First-principles data

hydroxylated α-cristobalite SiO₂(101) (4.9 OH/nm², single silanols), etch step (*NH)2(*O)SiF + HCl(g) → (*NH)2SiClF + *OH (HCl breaking the Si-O back bond; NH in place of two of the site's O neighbours), in-plane cell area of 1.63 nm² by HSE06-D3(BJ)//r2SCAN+rVV10 (remark: r2SCAN+rVV10 missed its lab check on barriers) -> intrinsic activation barrier (referenced to the adsorbed reactants) 1.99 eV, barrier height relative to the separated reactants 1.50 eV, energy barrier for the reverse reaction 1.08 eV
2×1-reconstructed Si(100) with each dimer atom terminated by one H, reaction Si-H* + MgCp2 → Si-Mg(C5H5)* + CpH (ligand exchange on a hydrogen-ended surface), surface supercell of 1.18 nm² by RPBE//r2SCAN+rVV10 (remark: not checked against measurements) -> transition-state energy relative to the adsorbed state 1.51 eV, transition state energy with respect to the isolated reactants 1.87 eV, ΔE‡_rev (adsorbed products) 0.76 eV, Ea,overall incl. desorption (largest energy increase from any state to a later one) 1.87 eV